Computed values

When a neutral vacancy on the nitrogen sublattice (V_N) in InNSc2 (space group Cmcm) (supercell size: 32 atoms) is calculated with LDA, the near-Fermi-level density of states (DOS, window half-width ≈ 0.4 eV) is 0.610 states/eV per atom.

We ran mBEEF on Fe5Co (space group P4/mmm) and found that its near-Fermi-level density of states (DOS, window half-width ≈ 0.4 eV) is 0.655 states/eV per atom, its spin polarization P close to the Fermi level is -26.81 % and its maximum local spin moment is 2.728 μB.

When Pb substituting for In in AuAg2In (space group P4/mmm) (1 in 8) is calculated with PBEsol, the near-Fermi-level density of states (DOS, window half-width ≈ 0.4 eV) is 0.308 states/eV per atom.

We ran SCAN+rVV10 on V2W (space group Fd-3m) and found that its near-Fermi-level density of states (DOS, window half-width ≈ 0.4 eV) is 0.626 states/eV per atom.

We ran HISS on a neutral vacancy on the copper sublattice (V_Cu) in BaCu2In (space group R-3m) (supercell size: 32 atoms) and found that its near-Fermi-level density of states (DOS, window half-width ≈ 0.4 eV) is 0.444 states/eV per atom.

We ran LDA on Ta3Ir (space group Pm-3n) and found that its near-Fermi-level density of states (DOS, window half-width ≈ 0.4 eV) is 0.592 states/eV per atom.

We ran LDA on Ti3Sn (space group Pm-3m) and found that its near-Fermi-level density of states (DOS, window half-width ≈ 0.4 eV) is 1.534 states/eV per atom.

When tantalum diselenide (space group Cmce) is calculated with rVV10, the near-Fermi-level density of states (DOS, window half-width ≈ 0.4 eV) is 0.690 states/eV per atom.

When bismuth incorporated on the selenium sublattice (Bi_Se) (site 1 of 2) in 3R-niobium diselenide (sublattice concentration 1/32) is calculated with LDA (remark: doubtful: the cells may differ in a second way, such as a distortion that only some of them made, so their differences needn't come from the stated change), the near-Fermi-level density of states (DOS, window half-width ≈ 0.4 eV) is 0.663 states/eV per atom.

We ran BEEF-vdW on InPt3Sr2Zn4 (space group C222) and found that its near-Fermi-level density of states (DOS, window half-width ≈ 0.4 eV) is 0.395 states/eV per atom.

When Ba2Ga4Pd3Sn (space group C222) is calculated with OFR2, the near-Fermi-level density of states (DOS, window half-width ≈ 0.4 eV) is 0.534 states/eV per atom.

We ran PBEsol on a neutral Ir vacancy (site 1 of 3) in Ir5AuZn6 (space group Immm) (24-atom cell) and found that its near-Fermi-level density of states (DOS, window half-width ≈ 0.4 eV) is 0.564 states/eV per atom.